| compound | space group | method | formation enthalpy [eV atom⁻¹] |
|---|---|---|---|
| Ga5AlSb5As | Pmm2 | r²SCAN+rVV10 | -0.24 |
| trigonal InHf₂SbS₆ | P-31m | r2SCAN meta-GGA | -1.19 |
| tetragonal titanium ruthenium oxide Ti₅Ru₂O₂ | I4/mmm | r2SCAN meta-GGA | -1.62 |
| trigonal Hf₃TaWSi₃N | P-31m | DFT (PBEsol) | -1.04 |